| Compound | Case | Method | Remark | Result |
|---|---|---|---|---|
| C substituting for Si at the coherent interface of C54 TiSi2(001) with O-terminated α-quartz SiO2(0001) | substituting on the most compressed Si site, one solute atom per 0.59 nm², matched at 1:1 surface cells, rotated by 0.1°, SiO2 strained by -2.9% and -3.4%, with a the shortest axis and c the longest | r²SCAN | not checked against measurements; an idealized interface, with no sites tried inside the SiO2; the solute relaxes over 1 Å off that site | segregation energy from a substitutional site in bulk TiSi2 (negative if bound) -2.27 eV |
| Cl substituting for Ti at the metastable form of the coincidence interface of C54 TiSi2(001) with N-terminated wurtzite AlN(000-1) | one solute atom per 0.79 nm², matched at 4:9 surface cells, rotated by 0.1°, AlN strained by 2.5% and 1.9%, with a the shortest axis and c the longest | RPBE | not checked against measurements; an idealized interface, with no sites tried inside the AlN; the clean interface may be only metastable | segregation energy from a substitutional site in bulk TiSi2 (negative if bound) (most stable site) -4.09 eV |
| Ti substituting for Si at the coincidence interface of C54 TiSi2(001) with two sheets of graphene | one antisite atom per 0.59 nm², matched at 1:4 surface cells, rotated by 0.1°, graphene strained by -2.8% and -3.4%, with a the shortest axis and c the longest | RPBE+D4 | not checked against measurements; an idealized interface, with no sites tried inside the graphene | segregation energy from a substitutional site in bulk TiSi2 (negative if bound) (most stable site) -2.23 eV |
| W substituting for Ti at the (131) twin boundary in C54 TiSi2 | one solute atom per 0.73 nm², with a the shortest axis and c the longest | r²SCAN | not checked against measurements | segregation energy from a substitutional site in bulk TiSi2 (negative if bound) (most stable site) 0.09 eV |
| Si substituting for Ti at the coincidence interface of C54 TiSi2(001) with Ru(0001) | substituting on the most open Ti site, one antisite atom per 0.79 nm², matched at 1:3 surface cells, rotated by 29.9°, Ru strained by 2% and 1.4%, with a the shortest axis and c the longest | r²SCAN | not checked against measurements; an idealized interface, with no sites tried inside the Ru | segregation energy from a substitutional site in bulk TiSi2 (negative if bound) -0.61 eV |
| C substituting for Si at the coincidence interface of C54 TiSi2(001) with Si-terminated 3C-SiC(111) | substituting for Si 2.0 Å from the interface plane, one solute atom per 0.59 nm², matched at 3:7 surface cells, rotated by 10.7°, SiC strained by 1.6% and 1%, with a the shortest axis and c the longest | r²SCAN | not checked against measurements; an idealized interface, with no sites tried inside the SiC; the solute relaxes over 1 Å off that site | segregation energy from a substitutional site in bulk TiSi2 (negative if bound) -1.49 eV |
| Al substituting for Ti at the coincidence interface of C54 TiSi2(001) with Ta-terminated WC-type TaN(0001) | one solute atom per 1.38 nm², matched at 7:19 surface cells, rotated by 4.2°, TaN strained by -1.2% and -1.8%, with a the shortest axis and c the longest | RPBE | not checked against measurements; an idealized interface, with no sites tried inside the TaN | segregation energy from a substitutional site in bulk TiSi2 (negative if bound) (most stable site) -1.85 eV |